- Y2ScAlN4 (space group R-3m): MACE-MPA-0 (machine-learned potential) lowest q = 0 optical phonon frequency ν_opt (minus sign if imaginary) 99.92 cm-1
- Hf2ZrTiSi4 (space group Pm): PET-OMAD-S (machine-learned potential) lowest q = 0 optical phonon frequency ν_opt (minus sign if imaginary) 110.5 cm-1
- CuPt-ordered InP0.5As0.5, under uniaxial strain of -0.5% in the [0001] direction: LDA lowest q = 0 optical phonon frequency ν_opt (minus sign if imaginary) 45.84 cm-1
- TiSi (space group Cmmm), -1.6% uniaxial strain along [001]: PBE lowest q = 0 optical phonon frequency ν_opt (minus sign if imaginary) 127.0 cm-1